| compound | symmetry | system | functional | result |
|---|---|---|---|---|
| La5In3 | I4/mcm | (101) surface, 13.8 Å film | HISS | theoretical bandgap energy 0.0 eV |
| CdHgTe2 | P21/c | - | HSE06+D3(BJ) | theoretical max. energy gap near E_F 1.333 eV; theoretical gap between the highest occupied and lowest unoccupied levels 1.333 eV |
| CdHg4Se4Te | I-4m2 | (100) face, d_slab = 8.8 Å | r2SCAN | nearest-neighbor distance averaged over all atoms 2.629 Å; distance between the top and bottom atomic planes of the slab 7.381 Å; shortest nearest-neighbor distance 2.589 Å |
| tialite (Al2TiO5) | - | Pd atom occupying a Ti lattice site (Pd_Ti), site fraction 1/6 | evGW0@PBEsol | theoretical max. energy gap near E_F 3.760 eV; theoretical gap between the highest occupied and lowest unoccupied levels 3.760 eV |
| Nb11ReAl4 | Cc | distant pair | r2SCAN | density of states within about 0.4 eV of the Fermi energy 1.048 states/eV per atom |
| PdAu6Al | Fmmm | - | PET-OMAD-S (machine-learned potential) | volume per atom 16 Å3/atom |
| Mg2CuTeO6 | P1 | neutral vacancy on the O sublattice (V_O) (site 5 of 6), supercell size: 30 atoms, reference: pure elements | MACE-MPA-0 (machine-learned potential) | E_f 2.8 eV |
| TaNbWAl9 | Fmm2 | Zn substituting for Al (next to 8 Al, 2 Nb, 1 Ta and 1 W), 1 in 27 | PET-OMAD-S (machine-learned potential) | substitution energy E_sub 0.1 eV |